Calculated properties

Calculations on a Ga atom (bonded to 4 O; 2.81 Å from the defect) at an O vacancy holding one H (charge -1; as H on metal; the missing O was bonded to 1 Ga and 3 Zn; nearest metals Zn at 1.5 Å, Ga at 1.7 Å, Zn at 2.0 Å, Zn at 2.3 Å and Ga at 3.5 Å) in amorphous InGaZnO_x (In/Ga/Zn molar ratio 1/3/6) with HSE06 on r²SCAN geometries (remark: such values missed their lab check; a learned potential made the glass; metals trap two of the electrons, and in HSE06 such forms are almost never as stable as charge +1) yield a quadrupole interaction constant C_Q of the ⁷¹Ga nucleus of 13.5 MHz.
With HSE06 hybrid DFT, we obtain for substitutional strontium on the hafnium site in o-hafnium dioxide (Pca2_1) (N↑ − N↓ equivalent to 1 μB at q = -1 and 0 μB at q = -2) (remark: one charge is never the lowest (negative U); such barriers missed their lab check, and real ones can be far lower) a classical thermal barrier for electron capture from the 1D configuration-coordinate model, starting charge state -1 of 1.44 eV.